First-principles data

Crystal	Case	Theory	Remark	Enthalpy relative to the separated reactants at 298 K [kJ mol⁻¹]
reactant complex of the gas-phase abstraction Ru(C6H6)(chd) + H → Ru(cyclo[CH2CHCHCHCHCH])(C6H6) + H2	doublet; chd: 1,3-cyclohexadiene	r2SCAN-D4//ωB97X-D3(BJ)	not checked against measurements	-77.9
the reactant complex of the gas-phase ligand exchange Al(CH3)2Cl + AlI3 → Al(CH3)2I + AlClI2	singlet	PBE0-D3(BJ)//ωB97X-D3(BJ)	not checked against measurements	-96.1
pre-reaction complex for the gas-phase reaction Ru(C6H6) + C6H5OH → RuH(OC6H5)(C6H6)	triplet; second reactant: a molecular model of a phenolic hydroxyl; surface modeled: an oxidised carbon mask, or a resist	PW6B95-D3(BJ)//ωB97X-D3(BJ) (ωB97X-V for some structures)	not checked against measurements	-108.1
product complex of the gas-phase protolysis Ir(C2H4)2Cp + CH3OH → Ir(C2H4)2(CH3O) + CpH	S = 0	PBE0-D3(BJ)//ωB97X-D3(BJ)	not checked against measurements	88.4